V_In close to the interface of HfO<sub>2</sub> and In-terminated InAs(001), site bound to 2 As and 3 O in InAs, 0.2 Å from interface 2, where its lower cation-terminated (001) face meets HfO<sub>2</sub> by TASK (remark: one site in one model; shallow levels aren't counted; includes a wider rearrangement of the stack; the defect moves or rebonds away from this site) → preferred charge state in the p-type limit (Fermi level at the InAs VBM) 1 e, lowest-energy charge state with the Fermi level at the InAs CBM -1 e